Simulation summary

According to RPBE//rev-vdW-DF2, the reaction Ru(CH2CHCHCH2)(PhEt)* + O* → Ru(PhEt)* + CH2CHCHCH2O* on Ru(10-15) (PhEt: ethylbenzene) (remark: this method puts whole depositions too far uphill) has a reaction energy for separately adsorbed reactants and products of -0.78 eV.
At the optB88-vdW//rev-vdW-DF2 level, the reaction Rh(EtCp)(chd)* → Rh(EtCp)* + chd* on Rh(111) (chd: 1,3-cyclohexadiene) (remark: this method puts whole depositions too far uphill) shows a reaction energy for separately adsorbed reactants and products of -2.13 eV.
At the optB88-vdW//rev-vdW-DF2 level, CH3CHCH2* → CH3CHCH* + H* on Al/Ni-terminated NiAl(110) (remark: not checked against measurements) shows a reaction energy for separately adsorbed reactants and products of 0.15 eV.
At the r²SCAN+rVV10//rev-vdW-DF2 level, the decomposition of surface-bound MoHOF3 to surface-bound MoOF3 and hydrogen adatom on Mo(110) (remark: this method puts whole depositions too far uphill) shows a reaction energy for separately adsorbed reactants and products of -0.68 eV.
According to rev-vdW-DF2//r²SCAN+rVV10, the reaction Ru(acac)2(CO)2 → Ru(acac)2(CO)* + CO (Ru(acac)2(CO)2 = bis(acetylacetonato)dicarbonylruthenium) at a full inhibitor layer of acetic acid (bound by AcOH + OH* → C2H3O2* + H2O; 3.4 per nm²) on amorphous SiO2 with 4.1 OH per nm² (1.45 nm² cell) (remark: not checked against measurements; one patch of a glass that a learned potential made; the separated products may be too high; the slab has a lower form) has a reaction energy to the fully separated products, referenced to the separated reactants of 1.57 eV.
According to r²SCAN+rVV10//rev-vdW-DF2, the reaction SiCl3OC(CH3)(CHC(CH3)(O))* → SiCl2OC(CH3)(CHC(CH3)(O))* + Cl* on Ni/Si-terminated NiSi(111) (remark: not checked against measurements; a lower, chelated state may have been missed; the surface itself rearranges) has a reaction energy for separately adsorbed reactants and products of -1.87 eV.
At the RPBE//rev-vdW-DF2 level, cleavage of hydrogen from surface-bound CH3CH2CH2, with CH3CHCH2 and H both staying adsorbed, on NiSi2(111) terminated by silicon (remark: not checked against measurements) shows a reaction energy for separately adsorbed reactants and products of 0.72 eV.
According to rev-vdW-DF2, conversion of the ring species cyclo[CH2CH2CH2CH2CH]* to cyclo[CH2CH2CH2CHCH]* with release of H* onto Co/Si-terminated CoSi(100) (remark: not checked against measurements) has a reaction energy for separately adsorbed reactants and products of -0.03 eV.
According to optB88-vdW//rev-vdW-DF2, the reaction Ir(hfac)(CO)2* + O* → Ir(CO)2* + CF3C(O)2CHC(CF3)O* on Ir(211) (hfac: hexafluoroacetylacetonate) (remark: this method puts whole depositions too far uphill) has a reaction energy for separately adsorbed reactants and products of 0.31 eV.
According to RPBE//r²SCAN+rVV10, the etch step *CuF + *F → CuF2(g) (the Cu is an adatom, and takes F from the terrace) on Cu(100) with a terrace F coverage of 3.9 nm⁻² (1.01 nm² cell) (remark: not checked against measurements) has an E_rxn to the adsorbed product state of -0.36 eV.
At the r²SCAN+rVV10 level, the reaction RuCp2 → C10H9Ru* + H* (by C-H scission, with the H going to the surface's N; RuCp2 = bis(cyclopentadienyl)ruthenium) at a full inhibitor layer of butanethiol (bound by BuSH → C4H9S* + ½ H2; 5.6 per nm²), less one molecule per cell, on TiN (100), bare (1.78 nm² cell) (remark: not checked against measurements; other bonds change too; the reference layer relaxed to a lower form) shows a final-state energy with products adsorbed, relative to reactants at infinite separation of 2.40 eV.
At the rev-vdW-DF2 level, the decomposition of surface-bound CH3N(CH2)CHCN(CH3)CH3 to surface-bound CH3N(CH)CHCN(CH3)CH3 and hydrogen adatom on Co(0001) (remark: not checked against measurements) shows a reaction energy for separately adsorbed reactants and products of -0.11 eV.